Task: estimate the r2SCAN+rVV10 result for an unsupported (112) nanosheet comprising 8 cationic layers of t-HfO2 (P42/nmc) (orientation given for a 3.6 × 3.6 × 5.2 Å bulk cell, top and bottom each with 1 × (O exchanged for 2 F) per 36 Å²) (remark: not checked against measurements; it may have no barrier to the lower form; only metastable).
Answer: average net cation charge from Bader analysis in cation layer 1 from the surface, mean of both surfaces 2.67 e, average net cation charge from Bader analysis in cation layer 2 from the surface, mean of both surfaces 2.65 e, average net cation charge from Bader analysis in cation layer 3 from the surface, mean of both surfaces 2.68 e and average net cation charge from Bader analysis in cation layer 4 from the surface, mean of both surfaces 2.66 e

Task: estimate the r2SCAN+rVV10 result for a free-standing (011) slab of nonpolar orthorhombic (Pbcn) Hf0.5Zr0.5O2 with 3 cation layers (4.9 x 5.7 x 5.2 Å reference cell for hkl, interleaved Hf and Zr planes, uncovered surfaces) (remark: not checked against measurements; it may have no barrier to the lower form; only metastable).
Answer: mean cation q_Bader (cation layer 1 from the higher-E_vac face) 2.55 e, mean cation q_Bader (cation layer 2 from the higher-E_vac face) 2.62 e and mean cation q_Bader (cation layer 3 from the higher-E_vac face) 2.51 e

Q: What does r2SCAN+rVV10 give for a free-standing (010) slab of polar orthorhombic (Pca21) ZrO2 with 6 cation layers (polar axis: c, supercell: 2x1, adsorbates: none) (remark: not checked against measurements)?
A: The average net cation charge from Bader analysis in cation layer 1 from the surface, mean of both surfaces is 2.59 e, the average net cation charge from Bader analysis in cation layer 2 from the surface, mean of both surfaces is 2.67 e and the average net cation charge from Bader analysis in cation layer 3 from the surface, mean of both surfaces is 2.68 e.